1. Gd5Y3O12 (I212121): r2SCAN and HSE06 electronic permittivity 3.62, ionic permittivity 9.82, refractive index 1.90, birefringence 0.000, reflectance below the gap 0.097, electronic polarisability 34.4 Å³ per formula unit